{"formula": "clean (111) surface of copper", "case": "full inhibitor layer of ethanol (bound by EtOH → C2H5O* + ½ H2), 1.48 nm² supercell, coverage of 4.7 molecules/nm²", "xc": "optB88-vdW//r²SCAN+rVV10", "remark": "r2SCAN+rVV10 missed its lab check on layers' densities and losses", "total reaction energy of the layer divided by its number of molecules [eV]": -0.35, "reaction energy for reinstating the most weakly bound molecule in the layer [eV]": -0.26}
{"formula": "clean (110) surface of tungsten", "case": "full inhibitor layer of pyridine (bound by pyridine → C5H4N* + ½ H2), 1.48 nm² supercell, coverage of 4.7 molecules/nm²", "xc": "rev-vdW-DF2//r²SCAN+rVV10", "remark": "r2SCAN+rVV10 missed its lab check on layers' densities and losses", "total reaction energy of the layer divided by its number of molecules [eV]": -1.66, "reaction energy for reinstating the most weakly bound molecule in the layer [eV]": -1.34}
{"formula": "amorphous Al2O3 with 7.2 OH per nm²", "case": "full inhibitor layer of benzenethiol (bound by PhSH + OH* → C6H5S* + H2O), 1.11 nm² cell, 2.7 molecules per nm²", "xc": "optB88-vdW//r²SCAN+rVV10", "remark": "r2SCAN+rVV10 missed its lab check on layers' densities and losses; one patch of a glass that a learned potential made; the full layer is unfavourable at 200 °C and 100 Pa; the slab has a lower form", "total reaction energy of the layer divided by its number of molecules [eV]": -0.08, "reaction energy for reinstating the most weakly bound molecule in the layer [eV]": 0.19}
{"formula": "amorphous SiO2 surface bearing 4.1 OH groups per nm²", "case": "full inhibitor layer of butylphosphonic acid (bound by BuPO3H2 + OH* → PC4H10O3* + H2O), 1.45 nm² supercell, coverage of 3.4 molecules/nm²", "xc": "r²SCAN+rVV10", "remark": "this method missed its lab check on layers' densities and losses; one patch of a glass that a learned potential made; the reference surface relaxed to a lower form; the slab has a lower form", "total reaction energy of the layer divided by its number of molecules [eV]": -0.73, "reaction energy for reinstating the most weakly bound molecule in the layer [eV]": -0.67}
{"formula": "Mo(110) with a (2×1) overlayer of 0.5 ML O in threefold hollow sites", "case": "full inhibitor layer of (dimethylamino)trimethylsilane (bound by SiMe3(NMe2) → SiC3H9* + C2H6N*), 1.82 nm² supercell, coverage of 1.1 molecules/nm²", "xc": "r²SCAN+rVV10", "remark": "this method missed its lab check on layers' densities and losses; sensitive to the site", "total reaction energy of the layer divided by its number of molecules [eV]": -2.17, "reaction energy for reinstating the most weakly bound molecule in the layer [eV]": -2.14}
{"formula": "clean (0001) surface of ruthenium", "case": "full inhibitor layer of trichloro(propyl)silane (bound by Si(nPr)Cl3 → SiC3H7Cl* + 2 Cl*), 1.57 nm² supercell, coverage of 1.3 molecules/nm²", "xc": "rev-vdW-DF2//r²SCAN+rVV10", "remark": "r2SCAN+rVV10 missed its lab check on layers' densities and losses; the first product reacted further", "total reaction energy of the layer divided by its number of molecules [eV]": -3.75, "reaction energy for reinstating the most weakly bound molecule in the layer [eV]": -3.74}
{"formula": "amorphous Si3N4 with surface densities of 4.3 NH2 and 4.3 NH per nm²", "case": "full inhibitor layer of chlorotrimethylsilane (bound by SiMe3Cl + H* → SiC3H9* + HCl), 1.16 nm² supercell, coverage of 2.6 molecules/nm²", "xc": "optB88-vdW//r²SCAN+rVV10", "remark": "r2SCAN+rVV10 missed its lab check on layers' densities and losses; one patch of a glass that a learned potential made; the full layer is unfavourable at 200 °C and 100 Pa; the slab has a lower form; this layer may not form", "total reaction energy of the layer divided by its number of molecules [eV]": 0.16, "reaction energy for reinstating the most weakly bound molecule in the layer [eV]": 0.43}
{"formula": "clean (100) surface of TiN", "case": "full inhibitor layer of hexamethyldisilazane (bound by SiMe3(NHSiMe3) → Si2C6H18N* + ½ H2), 1.78 nm² supercell, coverage of 1.7 molecules/nm²", "xc": "r²SCAN+rVV10", "remark": "this method missed its lab check on layers' densities and losses; its electronic state is in doubt", "total reaction energy of the layer divided by its number of molecules [eV]": -1.19, "reaction energy for reinstating the most weakly bound molecule in the layer [eV]": -1.33}
{"formula": "amorphous HfO2 surface bearing 6.7 OH groups per nm²", "case": "full inhibitor layer of butylamine (bound by BuNH2 + OH* → C4H10N* + H2O), 1.19 nm² supercell, coverage of 4.2 molecules/nm²", "xc": "optB88-vdW//r²SCAN+rVV10", "remark": "r2SCAN+rVV10 missed its lab check on layers' densities and losses; one patch of a glass that a learned potential made; the full layer is unfavourable at 200 °C and 100 Pa", "total reaction energy of the layer divided by its number of molecules [eV]": 0.26, "reaction energy for reinstating the most weakly bound molecule in the layer [eV]": 0.26}